Formula	Space group	System	Theory	Remark	Result
model native oxide of W: a-WO$_3$, 4.1 OH nm⁻²	-	reaction Ru(EtCp)2 → Ru(EtCp)* + EtCp* (Ru(EtCp)2 = bis(ethylcyclopentadienyl)ruthenium), lateral cell area: 1.46 nm²	optB88-vdW//r2SCAN+rVV10	r2SCAN+rVV10 missed its lab check on barriers; a higher saddle may lie on the way; one patch of a glass that a learned potential made; the saddle covers only part of the step	E$_{TS}$ − E$_{IS}$, with the adsorbed state as initial state (IS) 2.56 eV; transition-state energy referenced to the reactants at infinite separation 1.22 eV
ferroelectric LiNbO3	R3c	interstitial Cl	r2SCAN meta-GGA	-	chlorine Bader net charge at a total defect charge of -1 -0.65 e
the reaction Ta(NH2)Br2* → Ta(HBr)(NH)Br* on N-terminated ε-TaN(10-11)	-	-	harmonic transition-state theory on rev-vdW-DF2	this method missed its lab check on barriers; only an estimate, as no saddle converged	log10(k$_1$/s⁻¹), forward step, T = 200 °C -1.3; log10(k$_1$/s⁻¹), forward step, T = 300 °C 1.4; log10(k$_1$/s⁻¹), forward step, T = 400 °C 3.2; log10 k$_b$(300 °C) in s⁻¹, backward reaction 13.1
C14 Laves phase Li$_2$Ca	-	r2SCAN-relaxed structure	DFT (PBEsol)	-	ρλ along the a axis at constant λ 12.1 ×10⁻¹⁶ Ω m²; resistivity–mean free path product for transport along c, constant-λ approximation 20.7 ×10⁻¹⁶ Ω m²; ρ×λ figure of merit (constant mean free path, from the isotropic average of the conductivity tensor) 14.1 ×10⁻¹⁶ Ω m²
self-trapped holes (a peroxide at charge +2) in amorphous In-Ga-Zn oxide (In:Ga:Zn = 2:1:1)	-	on atoms within a few Å of an O site at the top of the valence band, originally bonded to Zn at 1.92 Å, Zn at 1.98 Å, Zn at 2.09 Å, In at 2.13 Å	HSE06 hybrid DFT	a learned potential made the glass; not checked against measurements, and a related check on crystals missed; a single hole may be bound too weakly; one site in one model	(2+/+) CTL below the CBM 1.19 eV; (+/0) CTL below the CBM 1.85 eV; (2+/+) CTL above the VBM 1.28 eV; (+/0) CTL above the VBM 0.62 eV
C54 TiSi2(001) / 7.7 Cl atoms per nm² / bcc Mo(110) junction	-	stacking order from bottom to top, 4:11 coincidence of surface cells, maximum strain 2%, 13° twist between close-packed rows of successive crystals, axes chosen so that a < b < c	r2SCAN meta-GGA	this method missed its lab check; an idealized interface; the parted faces rebuild; a lower structure may exist	work of separation for the easiest cleavage plane 0.86 J/m2
Au	Fm$\bar{3}$m, no. 225	freestanding [110]-oriented nanowire, 0.48 nm in diameter,, 3 atoms per unit cell, T = 300 K, transport along the wire axis	RPBE on rescaled r2SCAN geometries	not checked against measurements	conductance in the ballistic limit 3.00 G₀; Sharvin conductance per unit cross section G$_{Sh}$/A 1.24 ×10¹⁵ S/m²; area-normalized ballistic conductance relative to bulk 1.42; (σ/τ)/(σ/τ)_bulk at equal constant τ 1.16
Ru(0001) with one hcp-bound O atom per four top-layer Ru atoms (2×2 periodicity)	-	C atom (bonded to 2 H, N and C; C-N 1.46 Å, C-C 1.51 Å; one of 2 alike) of intact adsorbed NEt3, θ = 0.99 nm⁻²	PBEsol ΔSCF on r2SCAN+rVV10 geometries	its lab check passed, but had no case like this	Fermi-referenced C 1s XPS binding energy calibrated to a single measured peak 285.36 eV
TiN	Fm-3m	He trapped at a vacancy of N, He next to 3 Ti and 3 N, including the vacancy's formation, He taken from He gas, removed N referred to the pure element	r2SCAN meta-GGA	not checked against measurements	dissolution energy neglecting zero-point vibrations 6.54 eV; E$_{sol}$ (with ZPE) 6.63 eV
gas-phase reaction e + Ru(OH) → Ru⁺ + OH + 2e	-	-	ωB97M-V//ωB97X-D3(BJ)	not checked against measurements; an atom's spin-orbit lowering may be too small	thermodynamic threshold energy at 0 K 10.33 eV
amorphous InGaZnO4	-	O atom (bonded to 2 Ga and 1 Zn; 1.91 Å from the defect) at interstitial H (charge +1; as a hydroxyl; nearest metals In at 2.6 Å, Ga at 2.7 Å, Zn at 2.7 Å, Zn at 2.8 Å and Ga at 3.0 Å)	HSE06 on r2SCAN geometries	such values missed their lab check; a learned potential made the glass	NQCC C_Q for ¹⁷O 4.43 MHz
bare NiAl(110)	-	surface Al atom (bonded to 6 Ni and 2 Al, and to N of the adsorbate; 0.2 Å above the adsorbate-free surface's top heavy atom) beside intact adsorbed aniline, coverage 1.08 per nm²	r2SCAN ΔSCF on r2SCAN+rVV10 geometries	its lab check passed, but had no case like this	binding energy offset of the aluminum 2p3/2 photoemission peak from the substrate's own peak 0.30 eV; Al 2p3/2 BE shift from the substrate line (initial-state part only) 0.43 eV; final-state (screening) contribution to the Al 2p3/2 binding energy shift from the substrate line -0.13 eV